HSE06+D3 predicts that Cu3AsO4 (Cm) (no spin) has a formation energy per atom of -0.70 eV atom⁻¹.
r2SCAN predicts that Co$_{4}$Pt$_{5}$ intermetallic (I4/mmm, #139) has a formation energy per atom of -0.10 eV atom⁻¹.